DFT results

[PBEsol] MgPd₅Al₂ (Fmmm, no. 69): cell volume per atom = 14.5 Å³/atom
[PET-OMat-S (machine-learned potential)] Fe₂Pd₄Se₃S (Cm, no. 8): cell volume per atom = 15.8 Å³/atom